r²SCAN ΔSCF on r²SCAN+rVV10 geometries predicts that a surface Pt atom (bonded to H and 9 Pt; level with the adsorbate-free surface's top heavy atom; one of 6 alike) beside reacted B2H6 (split into B2H3 (on Pt) and 3 × H (on Pt)) on clean (111) surface of platinum (0.94 nm⁻² coverage) (remark: its lab check passed, but had no case like this; other products may be lower) has a core-level Pt 4f7/2 binding energy (from the Fermi level, calibrated to one measured line) of 70.92 eV, a core-level Pt 4f7/2 binding-energy shift (relative to the substrate's own line) of -0.14 eV, an initial-state part of the Pt 4f7/2 shift (relative to the substrate's own line) of -0.35 eV and a final-state (screening) part of the Pt 4f7/2 shift (relative to the substrate's own line) of 0.21 eV.